Q: What does AM05 give for Al1 Ir3 (space group Pm$\bar{3}$m)?
A: The DOS within ~0.2 eV of E$_{F}$ is 1.014 states/eV per atom and the average v$_{F}$ is 3.442 10⁵ m/s.

Q: What does SevenNet-l3i5 (machine-learned potential) give for Ba3Ti2SnO9 (space group Amm2) (+2.4% uniaxial strain along [001], other dimensions held)?
A: The strain energy E$_{s}$ is 4.672 meV/atom and the longitudinal stress in uniaxial tension (+) or compression (−) is 4.316 GPa.